Simulation summary

## (101)-oriented alpha-cristobalite SiO2 with 4.9 Q3 Si-OH surface sites per nm², band of the bend of OH bonded to Hf and Si (the lower in wavenumber of 2 such; one mode per cell) at the reacting site before the step Hf-O-H* + TiCl4 → Hf-O-TiCl3* + HCl (earlier: HfCl4 binds at O-H and loses Cl as HCl, then H2O replaces the grafted group's Cl with OH, releasing HCl (three times)), in-plane cell area of 1.6 nm²
r2SCAN+rVV10 results
remark: such values missed their lab check in r2SCAN+rVV10; less sure, as it couples to atoms that were held
wave number (harmonic): 521 1/cm